TlInP2 in R3m by PBE → lowest optical phonon at the zone centre (negative if imaginary) 43.15 cm⁻¹
TiMoN2 in P-6m2 by PET-OMAD-S (machine-learned potential) → lowest optical phonon at the zone centre (negative if imaginary) 204.5 cm⁻¹